Crystal	Symmetry	Method	Result
Ac2CdO4	P42/nmc	r2SCAN	average volume per atom 17.3 Å³/atom
LiTlSb2	Pmmm	r²SCAN+rVV10, from the optical spectrum	intraband plasma energy ħω_p 6.00 eV
Ba2BiSbO6	R-3	r2SCAN	electron band mass 0.37 m0
CdGa2SiN4	I-42m, no. 121	a calculation of effective masses (r²SCAN on HSE06's structure, without spin-orbit coupling)	average hole effective mass (r2SCAN) 1.29 m0; electron density-of-states effective mass 0.23 m0; m*e along the lightest axis 0.23 m0; largest principal value of the conduction-band effective mass tensor 0.24 m0; interband spacing to the next-higher band at the electron band edge 1.43 eV; DOS effective mass md* for holes 3.13 m0
irarsite (IrAsS)	P213	HSE06	calculated smallest direct gap 2.91 eV
cesium beryllium phosphide CsBeP	C2/m, no. 12	r²SCAN, of the electrons alone, at long wavelengths	index of refraction (n) 2.273; linear birefringence 0.487
scandium cobalt silicide ScCo2Si2	I4/mmm, no. 139	r2SCAN	width of the photon-energy interval showing hyperbolic behaviour 0.00 eV; C* 8; CIE 1976 lightness (L*) 71; redness (a*) 8; CIE b* 2; minimum plasma frequency over polarization directions 3.53 eV
Sr(ClO2)2	Ccce, no. 68	r²SCAN+rVV10	net spin moment 0.00 μB/atom
RbTl2In2Br5	P2	at 0 K, r²SCAN+rVV10	largest linear electro-optic coefficient at constant strain 9.79 pm/V; clamped Pockels figure of merit n³r maximised over direction 113.8 pm/V; maximum clamped n³r/ε (ε along the applied field) 4.10 pm/V
Lu2AgCuSe4	Pmn21	r²SCAN+D4, averaged at 300 K	avg. mh* 0.84 m0
Ca3PbSe4	I4/mmm	r²SCAN+rVV10	average volume per atom 26.7 Å³/atom
BeNH	P4/nmm, no. 129	r²SCAN+rVV10	crystallographic density Dx 1.88 g/cm^3; energy relative to competing phases -7 meV per atom; cohesive energy Ec 4.57 eV/atom